Relaxed structures from a DFT study of a Si vacancy near the interface of nitrided SiO2 on the polar faces of 4H-SiC

They can include metastable forms and reference structures, such as a clean host or a free molecule. Learned potentials proposed many of the starting structures, and made any amorphous part.

A periodic cell (C83H3N13O62Si121, charge -4), relaxed in HSE06:
282
Lattice="11.0972 0 0 -0.4268 11.089 0 -0.4669 -0.38 26.8402" pbc="T T T"
C 7.978 0.706 0.577
C 2.027 2.06 0.747
C 3.288 7.292 0.743
C 0.198 7.951 0.681
C 10.126 2.961 0.805
C 6.325 6.531 0.797
N 5.356 9.555 0.83
C 1.21 5.057 0.899
N 8.363 8.78 0.898
N 10.543 10.981 0.908
N 4.998 1.376 0.952
N 7.094 3.614 0.995
N 4.194 4.283 1.003
N 9.247 5.834 1.021
N 2.427 10.244 0.964
Si 1.543 0.308 1.41
Si 9.726 1.123 1.42
Si 6.685 1.895 1.397
Si 3.762 2.582 1.41
Si 8.051 7.105 1.444
Si 5.021 7.877 1.352
Si 1.966 8.55 1.386
Si 10.038 9.292 1.378
Si 7.098 9.994 1.366
Si 4.128 10.738 1.403
Si 0.748 3.332 1.476
Si 8.783 4.145 1.479
Si 5.847 4.78 1.476
Si 2.94 5.515 1.466
Si -0.167 6.269 1.509
C 10.284 9.091 3.131
C 9.71 1.274 3.192
C 5.011 7.757 3.25
C 7 10.001 3.154
C 1.566 0.375 3.28
C 6.709 1.859 3.27
C 3.715 2.59 3.296
C 0.77 3.322 3.333
C 8.815 4.112 3.338
C 5.859 4.83 3.336
C 2.891 5.557 3.329
C 7.986 7.071 3.306
C 2.047 8.488 3.274
C 4.118 10.746 3.286
C -0.109 6.245 3.355
Si 6.314 0.105 3.866
Si 3.264 0.857 3.901
Si 0.232 1.568 3.881
Si 8.444 2.317 3.881
Si 5.44 3.08 3.911
Si 2.452 3.826 3.927
Si 10.553 4.536 3.93
Si 7.568 5.357 3.932
Si 4.59 6.071 3.92
Si 1.592 6.787 3.915
Si 9.716 7.58 3.886
Si 6.743 8.373 3.855
Si 3.738 9.003 3.88
Si 0.686 9.713 3.856
C 6.279 0.134 5.796
C 3.288 0.871 5.809
C 0.298 1.603 5.798
C 8.415 2.35 5.8
C 5.435 3.093 5.81
C 2.45 3.833 5.823
C 10.553 4.562 5.825
C 7.561 5.329 5.825
C 4.583 6.063 5.818
C 1.593 6.787 5.819
C 9.698 7.535 5.801
C 6.701 8.287 5.79
C 3.719 9.003 5.801
C 0.73 9.728 5.783
C 8.839 10.471 5.946
Si 1.566 0.36 6.376
Si 9.678 1.055 6.364
Si 6.722 1.846 6.394
Si 3.73 2.594 6.403
Si 0.729 3.316 6.399
Si 8.833 4.071 6.393
Si 5.859 4.824 6.412
Si 2.878 5.563 6.41
Si -0.134 6.309 6.394
Si 7.989 7.069 6.394
Si 5.015 7.794 6.408
Si 2.004 8.52 6.408
Si 10.084 9.289 6.377
Si 7.183 10.012 6.376
Si 4.157 10.73 6.4
C 1.583 0.361 8.288
C 9.696 1.128 8.307
C 6.709 1.862 8.317
C 3.736 2.602 8.303
C 0.74 3.337 8.31
C 8.83 4.093 8.292
C 5.852 4.822 8.323
C 2.882 5.561 8.309
C -0.127 6.306 8.299
C 7.986 7.049 8.321
C 4.995 7.776 8.327
C 2.011 8.507 8.335
C 10.14 9.243 8.34
C 7.105 9.991 8.34
C 4.138 10.726 8.327
Si -0.126 -0.109 8.911
Si 7.996 0.622 8.914
Si 5.003 1.362 8.924
Si 2.033 2.072 8.872
Si 10.093 2.837 8.863
Si 7.136 3.589 8.919
Si 4.148 4.326 8.934
Si 1.165 5.094 8.877
Si 9.27 5.81 8.914
Si 6.28 6.552 8.929
Si 3.293 7.281 8.943
Si 0.294 8.022 8.945
Si 8.418 8.785 8.917
Si 5.423 9.497 8.944
Si 2.428 10.235 8.937
C 10.088 2.847 10.731
C -0.108 -0.094 10.848
C 7.988 0.637 10.841
C 4.994 1.365 10.842
C 2.048 2.067 10.753
C 7.14 3.599 10.836
C 1.169 5.108 10.757
C 9.274 5.806 10.84
C 6.278 6.547 10.847
C 8.416 8.781 10.842
C 4.149 4.328 10.864
C 3.282 7.269 10.873
C 0.287 8.012 10.879
C 5.406 9.482 10.867
C 2.422 10.227 10.875
Si 0.734 3.336 11.131
Si 9.709 1.147 11.417
Si 6.703 1.873 11.425
Si 3.706 2.598 11.447
Si 8.868 4.07 11.423
Si 7.994 7.053 11.42
Si 7.119 10.001 11.435
Si 1.588 0.394 11.483
Si 5.869 4.824 11.463
Si 2.847 5.542 11.476
Si -0.117 6.277 11.473
Si 4.987 7.752 11.483
Si 1.987 8.493 11.478
Si 10.12 9.282 11.455
Si 4.137 10.725 11.451
C 0.74 3.33 12.864
C 9.728 1.175 13.336
C 6.684 1.887 13.311
C 8.001 7.061 13.302
C 7.11 10.012 13.341
C 3.689 2.614 13.374
C 8.904 4.054 13.36
C 5.907 4.834 13.398
C 2.826 5.503 13.434
C -0.129 6.251 13.449
C 4.97 7.721 13.424
C 1.97 8.486 13.383
C 10.114 9.315 13.388
C 4.134 10.714 13.359
C 1.592 0.42 13.498
Si 6.255 0.163 13.93
Si 0.359 1.841 13.881
Si 8.409 2.361 13.912
Si 2.212 3.737 13.876
Si -0.372 4.382 13.882
Si 7.667 5.335 13.913
Si 9.68 7.585 13.941
Si 3.687 8.983 13.924
Si 8.804 10.558 13.931
Si 3.333 0.891 13.997
Si 5.423 3.129 13.976
Si 4.553 5.963 14.046
Si 6.702 8.267 13.958
Si 1.565 6.731 14.072
Si 0.718 9.749 14.055
C 0.734 3.303 15.178
H 6.721 8.261 15.442
O 7.957 5.46 15.538
O 3.638 0.976 15.632
O 8.386 2.197 15.561
O 3.491 8.938 15.557
O 8.55 10.743 15.578
N 6.298 0.414 15.686
O 4.549 5.676 15.701
N 9.516 7.781 15.667
N 5.376 3.107 15.752
N 0.739 9.435 15.816
N 1.624 6.798 15.868
Si 7.919 0.76 16.171
Si 5.057 1.47 16.276
H 0.716 3.277 16.266
Si 2.127 8.44 16.272
Si 8.987 6.333 16.419
Si 5.014 4.494 16.723
O 10.349 5.454 16.724
Si -0.612 8.781 16.686
Si 0.604 6.27 17.177
O 6.12 5.177 17.713
O 8.213 6.789 17.737
O 0.024 7.693 17.728
O 7.915 0.872 17.755
O 3.932 3.932 17.844
O 2.573 8.442 17.809
O 9.792 9.703 17.826
O 4.902 1.516 17.899
Si 6.878 6.352 18.515
O 1.152 5.669 18.609
Si 3.999 2.58 18.748
O 5.953 7.672 18.7
O 0.267 0.676 18.826
O 2.508 1.988 18.941
Si 10.013 10.483 19.216
Si 7.617 0.382 19.251
Si 2.452 8.866 19.342
O 6.022 10.34 19.29
O 2.056 10.433 19.369
Si 1.709 0.753 19.566
Si 5.529 8.846 19.735
O 8.989 -0.263 19.758
O 7.449 5.811 19.916
Si 0.68 6.38 20.033
O 3.936 8.79 19.965
O 7.411 1.726 20.114
O 10.14 6.203 20.128
O 1.418 7.85 20.076
O 4.604 2.766 20.221
O -0.377 9.851 20.564
O 8.911 3.876 20.836
Si 8.8 5.507 20.76
O 6.209 8.481 21.136
O 1.406 0.899 21.157
Si 7.9 2.697 21.33
O 1.207 5.676 21.387
Si 5.113 2.601 21.752
Si 0.202 10.716 21.845
O 6.528 3.39 21.855
O 5.46 1.075 22.169
O 8.546 6.102 22.217
O 7.629 10.406 22.15
O 8.618 1.825 22.478
Si 6.618 9.21 22.511
O 3.973 3.107 22.745
O 10.509 0.092 22.762
O 1.262 9.956 22.79
Si 8.948 0.333 23.035
Si 1.28 5.782 23.011
O 5.336 9.827 23.25
O 7.342 8.133 23.41
O 1.851 4.369 23.5
Si 7.738 6.585 23.521
O 2.292 6.937 23.472
Si 5.305 0.249 23.569
O 6.419 5.676 23.704
O -0.132 6.082 23.698
O 3.734 0.229 23.841
Si 3.179 3.653 24.049
Si 2.043 10.383 24.17
O 4.576 7.3 24.547
O 8.586 -0.01 24.57
O 6.161 0.88 24.783
O 4.208 4.671 24.75
Si 5.286 5.871 24.845
O 8.668 6.56 24.803
Si 2.999 7.531 24.804
O 2.586 9.07 24.889
O 1.516 0.159 25.109
O 2.632 2.533 25.057
Si 10.145 6.032 25.118
O -0.044 2.168 25.219
O 8.301 2.334 25.331
O 9.964 4.451 25.409
Si 7.612 0.854 25.594
Si 1.415 1.661 25.739
Si 9.74 2.908 25.865
O 2.628 6.728 26.146
O -0.216 7.087 26.103
O 6.058 5.934 26.23
H 0.787 4.679 26.649

A periodic cell (C166H6N26O124Si243, charge +2), relaxed in HSE06:
565
Lattice="10.6704 11.089 0 -11.524 11.089 0 -0.4669 -0.38 26.8402" pbc="T T T"
C 7.56 11.789 0.486
C -3.54 11.787 0.558
C 3.27 7.289 0.701
C 0.185 7.927 0.695
C -9.486 13.145 0.733
C 1.584 13.156 0.728
C 2.839 18.381 0.705
C -4.772 6.491 0.764
Si 7.073 10.006 0.773
C -1.41 14.04 0.824
C -5.197 17.609 0.761
C -0.261 19.063 0.755
C -0.983 2.884 0.855
C 1.202 5.038 0.893
N -2.735 8.764 0.913
N 8.332 8.854 0.944
N -5.695 9.555 0.893
N 5.421 9.57 0.872
N -0.568 10.964 0.922
N 4.562 12.453 0.944
C 0.761 16.168 0.899
N -0.961 22.06 0.916
N -1.868 5.781 1.05
N -8.643 10.245 0.968
N 2.435 10.245 0.962
N -6.516 12.461 0.951
N -4.436 14.701 0.998
N 6.652 14.653 1.009
N -7.333 15.372 1.001
N 3.748 15.368 0.999
N -2.303 16.943 1.058
Si -6.08 7.841 1.292
Si 5.007 7.821 1.308
Si 1.966 8.54 1.348
Si -1.067 9.276 1.316
Si -3.997 9.996 1.273
Si -1.807 12.225 1.327
Si 9.312 12.159 1.349
Si 2.933 5.504 1.447
Si -3.065 7.051 1.424
Si -6.948 10.751 1.384
Si 4.097 10.773 1.384
Si -9.916 11.417 1.373
Si 1.127 11.416 1.374
Si -4.84 12.986 1.369
Si 6.233 12.959 1.361
Si -7.757 13.674 1.386
Si 3.308 13.679 1.379
Si 0.32 14.433 1.445
Si 2.502 16.61 1.446
Si -3.51 18.168 1.449
Si 1.555 19.645 1.356
Si -1.492 20.446 1.391
Si 0.764 3.308 1.45
Si -2.336 4.097 1.471
Si -0.179 6.227 1.488
Si -2.762 15.233 1.458
Si 5.4 15.845 1.456
Si -5.689 15.862 1.456
Si -0.61 17.36 1.512
C -6.115 7.754 3.208
C 4.96 7.782 3.205
C 1.957 8.483 3.239
C -0.988 9.229 3.224
C -3.971 10.018 3.199
C -1.848 12.23 3.228
C 6.318 12.806 3.24
C 1.535 19.593 3.248
C 0.73 3.304 3.312
C -2.269 4 3.329
C 2.868 5.556 3.311
C -0.14 6.261 3.336
C -3.129 7.022 3.295
C -6.949 10.726 3.267
C 4.12 10.695 3.253
C -9.924 11.469 3.265
C 1.138 11.466 3.261
C 9.24 11.966 3.335
C -4.812 12.948 3.257
C -7.804 13.682 3.277
C 3.284 13.66 3.269
C 0.307 14.442 3.31
C -2.706 15.212 3.321
C -5.67 15.936 3.317
C 5.428 15.869 3.318
C 2.442 16.654 3.311
C -3.58 18.26 3.303
C -0.583 17.443 3.356
C -1.539 20.532 3.359
Si 0.35 1.584 3.935
Si 2.455 3.819 3.934
Si -0.563 4.535 3.945
Si -3.544 5.285 3.94
Si 4.57 6.059 3.923
Si 1.567 6.772 3.924
Si -1.422 7.524 3.92
Si -4.404 8.282 3.873
Si 6.61 8.382 3.917
Si -7.386 9.001 3.882
Si 3.658 8.985 3.875
Si 0.699 9.735 3.886
Si -2.267 10.486 3.859
Si 5.832 11.084 3.911
Si -5.24 11.226 3.894
Si 2.846 11.948 3.904
Si -8.209 11.961 3.913
Si -0.138 12.703 3.898
Si 7.983 13.34 3.941
Si -3.121 13.455 3.907
Si 5.004 14.119 3.91
Si -6.089 14.184 3.915
Si 2.022 14.916 3.928
Si -0.991 15.68 3.945
Si -3.982 16.458 3.945
Si 4.153 17.13 3.92
Si 1.152 17.882 3.935
Si 0.333 20.864 3.93
C 9.268 10.604 4.03
Si -1.875 18.703 3.972
C 8.954 10.514 5.524
C 0.326 1.613 5.797
C 2.455 3.836 5.807
C -0.55 4.559 5.814
C -3.541 5.312 5.811
C 4.582 6.07 5.8
C 1.582 6.785 5.806
C -1.414 7.531 5.8
C -4.402 8.276 5.775
C 6.696 8.287 5.792
C -7.378 8.998 5.781
C 3.702 8.996 5.775
C 0.721 9.732 5.778
C -2.263 10.479 5.76
C -5.244 11.226 5.789
C 5.859 11.209 5.786
C -8.223 11.962 5.798
C 2.868 11.95 5.789
C -0.126 12.696 5.784
C -3.11 13.445 5.792
C 7.981 13.427 5.806
C -6.086 14.187 5.797
C 5.011 14.159 5.789
C 2.024 14.916 5.804
C -0.975 15.663 5.814
C -3.967 16.427 5.813
C 4.156 17.141 5.8
C 1.163 17.879 5.814
C -1.841 18.629 5.827
C 0.329 20.826 5.795
Si 0.749 3.346 6.426
Si -2.265 4.081 6.419
Si 2.876 5.567 6.426
Si -0.133 6.301 6.42
Si -3.12 7.043 6.425
Si -6.096 7.774 6.426
Si 4.983 7.786 6.435
Si 1.996 8.508 6.431
Si -0.985 9.254 6.418
Si -3.967 9.994 6.413
Si 7.153 10.001 6.364
Si -6.945 10.725 6.424
Si 4.135 10.714 6.422
Si -9.92 11.462 6.428
Si 1.151 11.453 6.404
Si -1.834 12.197 6.4
Si 9.282 12.218 6.381
Si -4.812 12.948 6.426
Si 6.279 12.938 6.431
Si -7.787 13.691 6.424
Si 3.301 13.678 6.416
Si 0.31 14.421 6.416
Si -2.69 15.175 6.416
Si -5.671 15.916 6.433
Si 5.426 15.899 6.426
Si 2.453 16.644 6.425
Si -0.549 17.388 6.429
Si -3.547 18.137 6.446
Si 1.603 19.592 6.442
Si -1.376 20.338 6.403
C -1.399 1.089 8.25
C 0.744 3.336 8.294
C -2.268 4.083 8.28
C -5.248 4.813 8.308
C 2.883 5.563 8.296
C -0.132 6.306 8.289
C -3.115 7.039 8.312
C -6.102 7.772 8.311
C 4.997 7.779 8.311
C -9.083 8.51 8.327
C 2.006 8.509 8.321
C -0.978 9.257 8.306
C -3.968 9.991 8.302
C 7.168 10.003 8.257
C -6.952 10.724 8.314
C 4.146 10.722 8.305
C -9.928 11.454 8.29
C 1.161 11.45 8.277
C -1.832 12.191 8.273
C 6.282 12.943 8.306
C -4.814 12.951 8.309
C -7.783 13.693 8.294
C 3.309 13.687 8.288
C 0.311 14.425 8.291
C -2.695 15.18 8.281
C -5.672 15.912 8.313
C 2.455 16.648 8.296
C -0.557 17.399 8.293
C -3.54 18.136 8.321
C -1.402 20.361 8.286
Si -0.998 2.836 8.859
Si -3.964 3.589 8.938
Si 1.168 5.099 8.895
Si -1.827 5.802 8.937
Si -4.822 6.541 8.946
Si -2.683 8.769 8.942
Si 5.435 9.497 8.929
Si -11.629 10.985 8.938
Si -0.541 10.981 8.937
Si -3.534 11.715 8.937
Si 7.571 11.72 8.928
Si -6.52 12.453 8.945
Si 4.572 12.452 8.941
Si -9.478 13.169 8.896
Si 1.61 13.164 8.888
Si -1.429 13.925 8.867
Si -4.389 14.68 8.941
Si 0.741 16.182 8.895
Si -2.252 16.891 8.941
Si -3.099 19.861 8.937
Si -7.803 7.273 8.964
Si 3.289 7.28 8.963
Si 0.291 8.02 8.956
Si -5.671 9.49 8.951
Si -8.656 10.233 8.966
Si 2.431 10.232 8.957
Si -7.375 15.417 8.955
Si 3.719 15.411 8.952
Si -5.249 17.634 8.952
Si -0.127 19.11 8.951
C -1.008 2.829 10.702
C 1.17 5.109 10.749
C -9.472 13.156 10.748
C 1.622 13.154 10.743
C -1.437 13.923 10.711
C 0.742 16.197 10.749
C -3.956 3.595 10.824
C -1.822 5.798 10.83
C -4.82 6.541 10.836
C -2.68 8.777 10.83
C -5.68 9.481 10.845
C 5.427 9.486 10.826
C -11.627 10.992 10.833
C -0.532 10.991 10.836
C -3.532 11.721 10.828
C 7.569 11.721 10.817
C -6.527 12.454 10.833
C 4.569 12.453 10.827
C -4.382 14.686 10.829
C -2.248 16.889 10.834
C -5.245 17.634 10.838
C -3.103 19.871 10.823
C -7.814 7.267 10.863
C 3.284 7.271 10.86
C 0.281 8.016 10.857
C -8.669 10.228 10.867
C 2.428 10.227 10.86
C -7.372 15.418 10.856
C 3.723 15.415 10.853
C -0.146 19.109 10.853
Si 0.737 3.334 11.14
Si 0.308 14.422 11.142
Si -1.383 1.142 11.433
Si -2.228 4.061 11.433
Si -3.104 7.046 11.434
Si 7.126 10.001 11.449
Si -1.812 12.232 11.436
Si -4.82 12.961 11.442
Si 6.276 12.961 11.435
Si -2.655 15.152 11.44
Si -3.529 18.138 11.434
Si -5.23 4.82 11.478
Si 2.848 5.541 11.493
Si -0.119 6.275 11.49
Si -6.108 7.749 11.495
Si 4.991 7.753 11.489
Si -9.109 8.494 11.488
Si 1.986 8.494 11.486
Si -0.978 9.28 11.476
Si -3.975 9.998 11.455
Si -6.952 10.725 11.465
Si 4.145 10.725 11.454
Si -9.928 11.484 11.506
Si 1.166 11.483 11.502
Si -7.814 13.69 11.465
Si 3.279 13.688 11.46
Si -5.654 15.911 11.481
Si 2.42 16.628 11.493
Si -0.544 17.365 11.491
Si -1.401 20.371 11.475
C 0.734 3.329 12.861
C 0.31 14.417 12.863
C -1.367 1.171 13.325
C -2.191 4.049 13.345
C -3.096 7.059 13.294
C -3.986 10.01 13.336
C 7.112 10.011 13.329
C 4.14 10.71 13.34
C -1.794 12.261 13.33
C -4.838 12.975 13.306
C 6.259 12.973 13.299
C -3.521 18.151 13.293
C -5.189 4.831 13.386
C 2.826 5.502 13.424
C -0.127 6.251 13.437
C -6.127 7.721 13.411
C 4.971 7.724 13.405
C -9.129 8.483 13.368
C 1.968 8.483 13.365
C -0.984 9.314 13.38
C -6.958 10.712 13.351
C -7.833 13.703 13.367
C 3.264 13.701 13.363
C -2.617 15.139 13.352
C -5.614 15.922 13.389
C 2.399 16.59 13.425
C -0.552 17.342 13.438
C -1.41 20.403 13.379
C -9.93 11.507 13.487
C 1.167 11.505 13.484
Si 0.36 1.841 13.886
Si -2.689 2.358 13.915
Si 2.212 3.736 13.878
Si -0.372 4.382 13.891
Si -3.429 5.332 13.916
Si -7.413 8.982 13.927
Si 3.684 8.982 13.921
Si -2.294 10.556 13.942
Si 8.804 10.556 13.937
Si -5.266 11.252 13.944
Si 5.829 11.252 13.937
Si -0.066 12.929 13.887
Si -3.114 13.447 13.922
Si 1.786 14.824 13.88
Si -0.797 15.471 13.893
Si -3.855 16.423 13.92
Si -1.418 7.584 13.953
Si -4.395 8.264 13.965
Si 6.702 8.267 13.961
Si -8.186 11.98 14.003
Si 2.91 11.977 13.996
Si -6.099 14.219 13.989
Si 4.997 14.217 13.984
Si -1.844 18.674 13.954
Si -6.543 5.961 14.05
Si 4.554 5.962 14.051
Si 1.567 6.732 14.08
Si -10.377 9.744 14.065
Si 0.719 9.743 14.063
Si 1.141 17.821 14.085
C 0.734 3.299 15.174
C 0.31 14.388 15.176
H -4.382 8.26 15.444
H 6.715 8.266 15.44
O -3.132 5.455 15.526
O -7.614 8.94 15.546
O 3.485 8.94 15.541
O -3.559 16.551 15.529
O -2.706 2.193 15.551
O -2.547 10.743 15.573
O 8.548 10.743 15.567
O -7.879 12.064 15.623
O 3.217 12.06 15.616
O -3.131 13.282 15.558
O 4.553 5.678 15.688
N -1.59 7.781 15.663
N -5.221 11.508 15.683
N 5.873 11.506 15.676
N -6.148 14.199 15.747
N 4.949 14.197 15.742
O 4.126 16.766 15.686
N -2.017 18.873 15.664
N 0.738 9.427 15.804
N 0.31 20.519 15.807
N 1.632 6.796 15.854
N 1.204 17.888 15.862
Si -3.6 11.849 16.187
Si 7.494 11.849 16.178
H 0.719 3.27 16.261
Si -8.968 8.441 16.287
Si 2.13 8.438 16.28
Si -6.464 12.562 16.288
Si 4.63 12.56 16.282
H 0.294 14.36 16.263
Si -2.104 6.323 16.424
Si -2.531 17.417 16.429
O -0.733 5.448 16.687
Si -0.616 8.78 16.691
Si -6.506 15.59 16.73
Si 4.588 15.588 16.726
O -1.161 16.542 16.696
Si -1.045 19.873 16.692
Si 0.611 6.261 17.172
Si 0.183 17.355 17.182
O -4.976 5.183 17.705
O -2.872 6.769 17.742
O 0.031 7.687 17.713
O -5.394 16.272 17.703
O -3.299 17.865 17.747
O -0.397 18.783 17.718
O -8.516 8.441 17.814
O 2.585 8.428 17.806
O -1.308 9.703 17.821
O -3.608 11.961 17.765
O 7.483 11.965 17.755
O -7.592 15.028 17.837
O 3.492 15.024 17.823
O -1.745 20.796 17.82
O -6.615 12.616 17.902
O 4.472 12.613 17.897
Si -4.221 6.356 18.515
Si -4.645 17.442 18.52
O 1.15 5.661 18.603
O 0.721 16.759 18.616
O -5.13 7.684 18.69
O 5.961 7.676 18.697
Si 3.558 13.68 18.737
O 0.29 0.667 18.82
O -0.167 11.764 18.84
Si -7.521 13.682 18.75
O 2.078 13.078 18.941
O -9.003 13.084 18.953
Si -1.089 10.479 19.216
Si 10.018 10.49 19.207
Si 2.457 8.862 19.339
O -5.08 10.347 19.312
O 6.036 10.336 19.307
Si -3.905 11.469 19.264
Si 7.193 11.474 19.254
Si -8.629 8.862 19.352
O -9.021 10.429 19.381
O 2.049 10.424 19.352
Si -9.794 11.839 19.56
Si 1.285 11.837 19.557
Si -5.563 8.845 19.733
Si 5.525 8.844 19.728
O -2.537 10.816 19.773
O 8.58 10.864 19.769
O -3.661 5.821 19.926
O -4.086 16.907 19.932
Si 0.677 6.384 20.017
O -7.151 8.772 19.981
O 3.936 8.794 19.97
Si 0.244 17.484 20.029
O -0.959 6.215 20.122
O 1.426 7.842 20.078
O -4.102 12.812 20.135
O 6.964 12.814 20.123
O -1.392 17.316 20.12
O 1 18.938 20.086
O -6.907 13.881 20.224
O 4.168 13.892 20.211
O -0.381 9.832 20.565
O -0.807 20.927 20.558
Si -2.298 5.515 20.738
Si -2.722 16.607 20.745
O -2.188 3.885 20.832
O -2.599 14.981 20.854
O -4.876 8.471 21.141
O 6.187 8.47 21.149
O -10.098 11.974 21.161
O 1.006 11.963 21.162
Si -3.202 2.713 21.309
Si -3.603 13.795 21.329
O 1.183 5.676 21.393
O 0.727 16.786 21.419
Si -6.391 13.699 21.738
Si 4.676 13.715 21.726
Si -10.883 10.702 21.816
Si 0.211 10.698 21.823
O -4.974 14.471 21.889
O 6.1 14.473 21.879
O 7.62 10.413 22.144
O -2.537 6.095 22.22
O -3.474 10.419 22.174
O -6.081 12.163 22.169
O 4.98 12.174 22.155
O -2.956 17.206 22.225
O -2.476 1.846 22.478
Si -4.474 9.207 22.501
Si 6.608 9.217 22.493
O -2.88 12.933 22.499
O -0.565 0.085 22.762
O -9.843 9.937 22.8
O 1.256 9.933 22.804
O -0.987 11.17 22.774
O -7.515 14.21 22.768
O 3.549 14.222 22.752
Si 1.288 5.773 22.992
Si -2.544 11.432 23.002
Si 8.548 11.435 22.96
Si 0.854 16.89 23.017
O -5.757 9.813 23.27
O 5.349 9.843 23.286
O -3.745 8.147 23.434
O 7.332 8.164 23.437
O 1.845 4.365 23.521
Si -3.374 6.592 23.483
O 2.33 6.915 23.466
Si -6.23 11.324 23.541
Si 4.843 11.347 23.53
O 1.387 15.468 23.538
Si -3.801 17.7 23.482
O 1.93 18.006 23.465
O -4.722 5.714 23.682
O -5.141 16.812 23.684
O -0.095 6.089 23.76
O -0.505 17.249 23.816
O -7.79 11.304 23.884
O 3.297 11.302 23.907
Si 3.193 3.667 24.031
Si 2.74 14.764 24.028
Si -9.06 10.367 24.154
Si 2.018 10.368 24.166
O 8.187 11.144 24.539
O -2.888 11.126 24.575
O 4.566 7.333 24.729
O 4.187 4.696 24.791
Si -5.817 5.862 24.845
Si 5.28 5.877 24.837
O -2.47 6.497 24.804
O -6.522 7.321 24.761
Si -8.119 7.531 24.811
Si 2.964 7.528 24.802
O -5.38 11.956 24.792
O 5.702 12.005 24.773
O 3.746 15.782 24.783
O -2.907 17.644 24.81
O -8.55 9.062 24.934
O 2.534 9.059 24.943
Si -0.979 6.038 25.108
O -10.004 11.233 25.137
O 1.071 11.241 25.137
O -8.876 13.644 25.08
O 2.207 13.641 25.07
Si -1.424 17.173 25.139
O -0.488 13.289 25.235
O -0.049 2.163 25.255
O -2.821 2.417 25.363
Si 7.176 12.022 25.447
O -3.262 13.47 25.376
O -1.104 4.468 25.54
Si -3.919 11.961 25.515
O -1.571 15.594 25.524
Si 1.44 1.66 25.689
Si 0.986 12.763 25.683
Si -1.804 14.024 25.845
Si -1.351 2.91 25.864
O 2.515 6.715 26.146
O -0.318 7.132 26.145
O 2.056 17.822 26.149
O -4.994 5.827 26.232
O -5.416 16.98 26.227
O -0.827 18.301 26.199
H 0.779 4.663 26.644
H 0.324 15.805 26.65
